First-principles data

With r2SCAN+D3(BJ), we obtain for C6H4Br2O2S (Pc) (+2% biaxial strain in the (001) plane, other dimensions held) an average electron effective mass of 1.00 m₀.
Calculations on Ca2RuNbO6 (C2/m) with GGA-PBEsol yield a D(E) averaged from about 0.2 eV below to about 0.2 eV above E_F of 0.386 states/eV per atom, a near-E_F spin polarization of -91.72 % and a maximum spin magnetic moment on a single atom of 0.759 μB.
Calculations on ScZrBi (I4/mmm) (-3% biaxial strain in the (110) plane) with vdW-DF2 yield a cell volume per atom of 25.3 A^3/atom.
Calculations on BaAgSbO4 (P-42c) with SevenNet-0+D3(BJ) (machine-learned potential) (remark: without LO-TO splitting) yield a highest phonon wavenumber at q = 0 (without LO–TO splitting) of 709 cm^-1.
With PET-OMAD-S (machine-learned potential), we obtain for CaAg2Al (P6_3/mmc) a Voigt–Reuss–Hill shear modulus of 26.43 GPa, an isotropic Young's modulus in the Voigt–Reuss–Hill (VRH) scheme of 68.68 GPa, an elastic tensor component C11 of 112.0 GPa, an elastic tensor component C12 of 55.30 GPa, an elastic tensor component C13 of 38.31 GPa and an elastic tensor component C33 of 60.26 GPa.
With GAM, we obtain for scandium monotelluride (P6_3/mmc) (+2% biaxial strain in the (0001) plane, other dimensions held) a D(E) averaged from about 0.2 eV below to about 0.2 eV above E_F of 0.694 states/eV per atom, a strain energy per atom of 4.925 meV/atom and an average in-plane normal stress (+ tensile, − compressive) of 1.646 GPa.
With HSE, we obtain for murdochite-type Mg6MnO8 a maximum spin magnetic moment on a single atom of 2.978 μB.
With MACE-MPA-0 (machine-learned potential), we obtain for Bi2Ge2Se7 (C2/m) a wavenumber of the lowest-lying optical phonon at the Brillouin zone centre (negative if imaginary) of -97.28 cm^-1.
Calculations on cubic potassium hexafluoroaluminate (+2% biaxial strain in the (001) plane, other dimensions held) with GGA-PBEsol yield a strain energy per atom of 3.089 meV/atom and an average in-plane normal stress (+ tensile, − compressive) of 1.975 GPa.
Calculations on Hf3Ti2Se9Te (P3m1) (at 1.5 GPa) with HSE yield a D(E) averaged from about 0.4 eV below to about 0.4 eV above E_F of 0.152 states/eV per atom.
Calculations on LaAuAl (C2/m) with GGA-PBEsol yield a ΔH_f of -0.63 eV per atom.
Calculations on MnNi5Ga2 (I4/mmm) with MACE-MPA-0 (machine-learned potential) (remark: not the ground state) yield a wavenumber of the lowest-lying optical phonon at the Brillouin zone centre (negative if imaginary) of 68.49 cm^-1.